Calculated properties

Calculations on Y3Ni2Si2(010) surface (space group Immm) (thickness t = 6.1 Å) with r2SCAN yield a work function of 3.69 eV.

Calculations on LaZnAl(100) surface (space group C2/m) (thickness t = 7.6 Å) with PBEsol yield a work function of 4.06 eV.

With HSE06, we obtain for a (110) slab of Ba4Mg5Y (~12 Å thick, indexed on the ordered crystal's axes, outermost Ba replaced by La) a work function of 3.33 eV.

Calculations on AgZn4(001) surface (space group C2/m) (thickness t = 11.0 Å) with r2SCAN yield a work function of 4.16 eV.

With MS-PBEl, we obtain for the (110) surface of TaNbCrRu (space group P4mm) (10.9 Å film) (remark: doubtful: the cells may be in different spin or electronic states, so their differences needn't come from the stated change) a work function of 4.46 eV.

With r2SCAN+SOC, we obtain for BaIrRhP2(100) surface (space group I-4m2) (thickness t = 3.9 Å) (remark: doubtful: the cells may differ in a second way, such as a distortion that only some of them made, so their differences needn't come from the stated change) a work function of 4.39 eV.

With v2-sregTM, we obtain for a (001) slab of Ir2Rh (around 11 angstroms thick, outermost rhodium swapped out for gold) a work function of 5.51 eV.

Calculations on a (001) slab of Zr3Se4 (around 12 angstroms thick, outermost selenium swapped out for sulfur) with PBEsol yield a work function of 4.76 eV.

Calculations on Ag5Cu(110) surface (space group P4/mmm) (thickness t = 8.1 Å) with SOGGA yield a work function of 4.33 eV.

With PBEsol, we obtain for SrGa5(11-20) surface (space group P6/mmm) (thickness t = 11.4 Å) a work function of 3.41 eV.

Calculations on a 2D slab of InGa2V3C3Ge3 with r2SCAN (remark: doubtful) yield a work function of 4.05 eV.

With rev-vdW-DF2, we obtain for a 2D slab of Pd5SnSe2 (space group I4/mmm) (2L) a work function of 4.75 eV.

With r2SCAN, we obtain for SrPt2In3(110) surface (space group Cmcm) (thickness t = 6.7 Å) a work function of 2.32 eV.

Calculations on the (110) surface of FeNi2 (space group I4/mmm) (3.5 Å film) with PBEsol yield a work function of 4.83 eV.

With r2SCAN, we obtain for Ba2TiMnSe6(10-10) surface (space group P-3m1) (thickness t = 18.0 Å) (remark: not the ground state) a work function of 4.15 eV.

With PBEsol, we obtain for NbFe2In(110) surface (space group Fm-3m) (thickness t = 6.4 Å) a work function of 4.60 eV.